Simulation summary

[r²SCAN molecular dynamics] AlF3, recoiling Al atom, α-AlF3 structure, bonded to 6 F, 176-atom cell at 0 K, kicked along [1 -0.81 -0.19 0.09], 38° from pointing at a bonded neighbour, on a line that passes 1.0 Å from the F atom 3.4 Å ahead, one trajectory after a recoil of 42.8 eV: kinetic energy of the primary knock-on atom at 36.14 fs = 2.10 eV, kinetic energy of the primary knock-on atom at 55.73 fs = 2.12 eV, kinetic energy of the primary knock-on atom at 82.18 fs = 0.39 eV, kinetic energy of the primary knock-on atom at 120.06 fs = 0.29 eV, kinetic energy of the primary knock-on atom at 182.13 fs = 0.66 eV, kinetic energy of the primary knock-on atom at 269.69 fs = 1.06 eV
[r²SCAN molecular dynamics] Si2N2O (disilicon dinitride oxide), Si primary knock-on atom (PKA), sinoite structure (c < b < a), 3 N and 1 O neighbours, 200-atom cell, 0 K, knock-on about 3° from [001], 12° from a bonded-neighbour direction, line of flight 0.2 Å from the Si atom 4.8 Å ahead, one 22.6 eV recoil event: kinetic energy of the primary knock-on atom at 37 fs = 0.80 eV, kinetic energy of the primary knock-on atom at 56.86 fs = 0.65 eV, kinetic energy of the primary knock-on atom at 84.09 fs = 0.01 eV, kinetic energy of the primary knock-on atom at 122.68 fs = 0.16 eV, kinetic energy of the primary knock-on atom at 185.84 fs = 0.18 eV
[r²SCAN molecular dynamics] cubic GaP (gallium phosphide) in No. 216, Ga primary knock-on atom (PKA), PKA bonded to 4 P, 144-atom supercell, T = 0 K, recoil about 3° off [-1-1-1] and 68° from the direction to a bonded neighbor, impact parameter 2.1 Å with the P atom 4.0 Å ahead, single trajectory at a PKA energy of 9.95 eV: kinetic energy of the primary knock-on atom at 650.97 fs = 0.05 eV